Simulation summary

With LDA, we obtain for a neutral bromine-site vacancy (V_Br) in a sheet of ZrSHBr (48-atom supercell) a computed energy gap between occupied and unoccupied states of 0.269 eV.
With HSE, we obtain for the (100) surface of CoTi2S4 (space group C2/m) (5.5 Å film) (remark: doubtful) an E_vac − EF of 3.13 eV.
Calculations on Na2BaMgP2O8 (space group P-3) with GGA-PBEsol yield a computed widest DOS gap near the Fermi level EF of 5.176 eV and a computed energy gap between occupied and unoccupied states of 5.176 eV.
Calculations on a sheet of ZnTe (space group R-3m) (3 layers) with r2SCAN+D3(BJ) yield an EA of 3.93 eV. Measurements on ZnTe (F-43m) find an electron affinity of 3.5 eV (300 K).